Calculated properties

SnS2 (P-3m1, #164), 1T polytype, shearing of (0001) planes in the [-1100] direction, other stresses allowed to relax | r²SCAN+rVV10 (remark: the indices depend on the axes' setting, which may be turned 180° about c from the usual one) | gap between the layers (at 0% shear strain): 3.029 Å | gap between the layers (at 1.4% shear strain): 3.031 Å | gap between the layers (at 3.5% shear strain): 3.046 Å | gap between the layers (at 7% shear strain): 3.102 Å | gap between the layers (at 8.8% shear strain): 3.144 Å | gap between the layers (at 10.5% shear strain): 3.194 Å
BN (P63/mmc), layered hexagonal structure, in shear on (0001) along [2-1-10], other stresses relaxed | r²SCAN+rVV10 | gap between the layers (at 0% shear strain): 3.263 Å | gap between the layers (at 1.4% shear strain): 3.263 Å | gap between the layers (at 3.5% shear strain): 3.267 Å | gap between the layers (at 7% shear strain): 3.275 Å | gap between the layers (at 8.8% shear strain): 3.281 Å | gap between the layers (at 10.5% shear strain): 3.287 Å